{"compound": "RuRh", "space_group": "P-3m1", "system": "(0001) facet, 17.1 Å film", "method": "DFT (PBEsol)", "calculated band gap E_g [eV]": 0.0}
{"compound": "Ca3Ni2Sn4", "space_group": "C2/m", "system": "(010) facet, 6.8 Å film", "method": "r2SCAN meta-GGA", "calculated band gap E_g [eV]": 0.0}
{"compound": "In4GaP4Sb", "space_group": "Imm2", "system": "(100) facet, 6.3 Å film", "method": "DFT (PBEsol)", "calculated band gap E_g [eV]": 0.0}
{"compound": "Ti2MoCu", "space_group": "Fm-3m", "system": "(110) facet, 8.7 Å film", "method": "HSEsol", "calculated band gap E_g [eV]": 0.0}
{"compound": "AuTe2Cl", "space_group": "Cm", "system": "(010) facet, 4.0 Å film", "method": "HSE06 hybrid DFT", "remark": "doubtful", "calculated band gap E_g [eV]": 0.9}
{"compound": "Bi3SeS3", "space_group": "P21/m", "system": "(010) surface, 3.8 Å film", "method": "HSEsol", "calculated band gap E_g [eV]": 0.0}
{"compound": "Sc6Sn2O", "space_group": "P-3m1", "method": "HISS", "calculated band gap E_g [eV]": 0.0}
{"compound": "Sc2V2O7", "space_group": "C2/m", "method": "HISS", "remark": "doubtful: the cells may differ in a second way, such as a distortion that only some of them made, so their differences needn't come from the stated change", "calculated band gap E_g [eV]": 1.6}
{"compound": "NaLiMgTe2", "space_group": "Cm", "method": "r2SCAN meta-GGA", "calculated band gap E_g [eV]": 2.6}
{"compound": "Mg4AgIn5", "space_group": "P4/mmm", "system": "(110) surface, 4.5 Å film", "method": "HSE03", "calculated band gap E_g [eV]": 0.0}
{"compound": "SrCaIn2Al2Te5Se3", "space_group": "P1", "method": "M06-SX", "calculated band gap E_g [eV]": 1.9}
{"compound": "Na2Li2CaBi2", "space_group": "R-3m", "system": "(11-20) surface, 9.9 Å film", "method": "HSE12", "calculated band gap E_g [eV]": 1.2}
{"compound": "Li2CaBr4", "space_group": "C2/m", "system": "(110) facet, 8.1 Å film", "method": "HSE06 hybrid DFT", "calculated band gap E_g [eV]": 5.6}
{"compound": "ordered As2Te0.5S2.5", "space_group": "Cm", "method": "MGGAC", "calculated band gap E_g [eV]": 1.2}
{"compound": "BaCaZn2Sn2", "space_group": "P-3m1", "system": "(11-20) facet, 7.0 Å film", "method": "optPBE-vdW", "calculated band gap E_g [eV]": 0.0}
{"compound": "RhNiCu2", "space_group": "R-3m", "system": "(11-20) surface, 5.1 Å film", "method": "DFT (PBEsol)", "calculated band gap E_g [eV]": 0.0}
{"compound": "Sc4NiCu3", "space_group": "P4/mmm", "system": "(110) facet, 9.0 Å film", "method": "HISS", "calculated band gap E_g [eV]": 0.0}
{"compound": "TiNbNi2Zn2", "system": "(10-10) surface slab, about 15 Å thick, with Co for the outermost Ni", "method": "r2SCAN meta-GGA", "calculated band gap E_g [eV]": 0.0}
{"compound": "Na2Tl3Br5", "system": "(100) surface slab, about 13 Å thick (on the ordered crystal's own axes)", "method": "TASK", "calculated band gap E_g [eV]": 4.4}
{"compound": "LaInOSe2", "space_group": "Aem2", "system": "(110) facet, 10.6 Å film", "method": "HSE06 hybrid DFT", "calculated band gap E_g [eV]": 2.6}
{"compound": "Y3AlSe2", "system": "(001) film, about 13 Å thick (on the ordered crystal's own axes), with Sc for the outermost Y", "method": "HSE06 hybrid DFT", "calculated band gap E_g [eV]": 0.0}
{"compound": "Rh2WO6", "space_group": "P42/mnm", "system": "(001) facet, 4.5 Å film", "method": "r2SCAN meta-GGA", "remark": "doubtful: the gap is so narrow that the bands may be crossed or inverted", "calculated band gap E_g [eV]": 0.0}
{"compound": "Sr3PdP4", "space_group": "Immm", "system": "(010) facet, 13.6 Å film", "method": "HSE06 hybrid DFT", "calculated band gap E_g [eV]": 0.0}
{"compound": "In5Sb3S3", "space_group": "Pmm2", "method": "DFT-LDA", "calculated band gap E_g [eV]": 0.0}